Formula; Space group; Case; Method; Remark; Result
ordered Cd0.2Hg0.8S; No. 8; -; PET-MAD-S 1.6 (machine-learned potential); -; "Voigt–Reuss–Hill shear modulus 12.00 GPa; Hill-averaged Young's modulus 33.56 GPa; Poisson's ratio from the Hill-averaged bulk and shear moduli 0.398; longitudinal wave speed c_L in a polycrystal 3.214 km s⁻¹; polycrystalline transverse sound velocity 1.322 km s⁻¹; Debye characteristic temperature from elastic data 150.4 K"
MgCoAs; Pnma; (010) surface, 3.9 Å film; DFT-PBEsol; -; density of electronic states g(E) within roughly 0.2 eV on either side of the Fermi level 0.770 states/eV per atom
ordered Mg0.5Zn0.25Cd0.25S; No. 8; -; DFT-PBEsol; -; "ρ_calc 3.316 g/cc; ⟨d_NN⟩ 2.393 Å; a-axis lattice constant 13.22 Å; unit-cell parameter b 3.970 Å; lattice parameter c 6.872 Å; conventional unit cell angle β 100.1 deg"
Au2CoF12Fe; No. 2; -; hybrid DFT (HSE06); doubtful: it includes the strain energy of another functional's geometry; ΔH_f -1.67 eV per atom
F5K2Ti; No. 71; -; DFT (r2SCAN); -; "a-axis lattice constant 4.065 Å; unit-cell parameter b 5.885 Å; lattice parameter c 11.30 Å; ρ_calc 2.715 g/cc; ⟨d_NN⟩ 2.135 Å; shortest interatomic distance d_min 1.955 Å"
Co2Ni5Pt2; No. 12; -; EAM (force field); -; "Voigt–Reuss–Hill shear modulus 66.09 GPa; Hill-averaged Young's modulus 178.4 GPa; Poisson's ratio from the Hill-averaged bulk and shear moduli 0.350; longitudinal wave speed c_L in a polycrystal 4.716 km s⁻¹; polycrystalline transverse sound velocity 2.265 km s⁻¹; Debye characteristic temperature from elastic data 336.1 K"
Sc4SeTe4; No. 12; Br-for-Te substitution (5-fold site), 1/12 substitution; DFT (r2SCAN); -; density of electronic states g(E) within roughly 0.4 eV on either side of the Fermi level 0.476 states/eV per atom
ordered Sn0.6Si0.4; No. 8; -; DFT (r2SCAN); -; density of electronic states g(E) within roughly 0.4 eV on either side of the Fermi level 0.123 states/eV per atom
ZnInF6; R-3; -; SevenNet-0 (machine-learned potential); -; ΔH_f -2.04 eV per atom
BiKSTe; No. 160; (11-20) surface, slab thickness = 6.4 Å; hybrid DFT (HSE06); -; EA 3.11 eV
B2FeMn; No. 38; -; DFT (r2SCAN); -; "a-axis lattice constant 2.928 Å; unit-cell parameter b 2.962 Å; lattice parameter c 7.658 Å"
AgBC4N2P2; No. 35; -; PET-MAD-S 1.6 (machine-learned potential); -; highest Gamma-point phonon wavenumber of the calculated cell 2161 cm-1
CoCu3; C2/m; (010) surface, 3.7 Å film; DFT (r2SCAN); -; surface formation energy 1.96 J/m^2
stannite CFTS; -; (100) surface, slab thickness = 13.5 Å; DFT-PBEsol; not the ground state; surface formation energy 0.80 J/m^2
CuPd3; No. 194; (0001) surface, slab thickness = 6.7 Å; DFT (r2SCAN); -; surface formation energy 1.49 J/m^2
ordered CaSnAs0.5P0.5; No. 99; -; DFT-PBEsol; -; atomic volume 25.6 Å³ per atom
Al2Ru; No. 70; Zn-for-Ru substitution, 1/8 substitution; DFT (r2SCAN); -; substitution energy E_sub 3.81 eV
ordered PdTeSe0.5S0.5; -; Br-for-Se substitution in a sheet, 1/4 substitution; optPBE-vdW; doubtful; electron work function 6.13 eV
CaLa6Te8; No. 139; neutral Ca antisite on the La site, calculated in a cell of 30 atoms; mBEEF; doubtful; density of electronic states g(E) within roughly 0.4 eV on either side of the Fermi level 0.515 states/eV per atom
TiNiSi4; C2/m; neutral Ti vacancy, 36-atom cell; DFT (LDA); -; density of electronic states g(E) within roughly 0.4 eV on either side of the Fermi level 0.370 states/eV per atom
C7Si5; No. 6; -; hybrid DFT (HSE06); -; "calculated widest gap in the density of states around E_F 1.455 eV; calculated electronic gap between occupied and empty levels 1.455 eV"
IrNb4Ti4; No. 139; (110) surface, slab thickness = 13.6 Å; vdW-DF2; doubtful: it includes the strain energy of another functional's geometry; surface formation energy 1.75 J/m^2
La4RhPd; P4/mcc; (101) surface, 4.7 Å film; HSEsol; -; electron work function 2.75 eV
3R-copper gallium oxide; -; Re-for-Ga substitution, 25% Re doping; DFT (r2SCAN); -; "a-axis lattice constant 3.043 Å; lattice parameter c 17.07 Å; doped-site bond distance d_avg, averaged over the 6 nearest neighbours 2.065 Å; volume change per atom 4.851 %"
Cu3Sn; No. 194; (11-20) surface, slab thickness = 5.5 Å; hybrid DFT (HSE06); doubtful: it includes the strain energy of another functional's geometry; surface formation energy 1.01 J/m^2
Ag3AuMg; No. 63; (001) surface, slab thickness = 8.1 Å; MS-PBEl; -; density of electronic states g(E) within roughly 0.2 eV on either side of the Fermi level 0.346 states/eV per atom
In4Pt3; No. 166; neutral Pt interstitial, calculated in a cell of 28 atoms; HSE12s; -; density of electronic states g(E) within roughly 0.4 eV on either side of the Fermi level 0.357 states/eV per atom
NiTi2; No. 227; Ge-for-Ni substitution, 1/8 substitution; MACE-MPA-0 (machine-learned potential); -; substitution energy E_sub -0.57 eV
Hf2SZr; No. 63; -; PET-OMat-S (machine-learned potential); -; bulk modulus 119 GPa
GeNaP; No. 186; -; PET-OMAD-S (machine-learned potential); -; "Voigt–Reuss–Hill shear modulus 26.44 GPa; Hill-averaged Young's modulus 65.42 GPa; stiffness matrix element C11 98.40 GPa; stiffness matrix element C12 22.81 GPa; stiffness matrix element C13 20.35 GPa; stiffness matrix element C33 60.10 GPa"
AgIn3Ti12; No. 123; Cd-for-In substitution (site 2 of 2), 1/6 substitution; DFT (r2SCAN); -; "a-axis lattice constant 4.131 Å; lattice parameter c 16.54 Å; doped-site bond distance d_avg, averaged over the 12 nearest neighbours 2.930 Å; volume change per atom -0.175 %"
MoTe4V; No. 164; In-for-vanadium substitution, 1/6 substitution; DFT (r2SCAN); doubtful: the moment doesn't fit the electron count, so bands are partly filled on this k-mesh; calculated electronic gap between occupied and empty levels 0.000 eV